RhTi2 (I4/mmm, No. 139) by r2SCAN meta-GGA => rigidity modulus 91 GPa, Young's modulus of elasticity 232 GPa
LiN2ScZn (P3m1, No. 156) by r2SCAN+rVV10 => ΔHf -1.10 eV atom⁻¹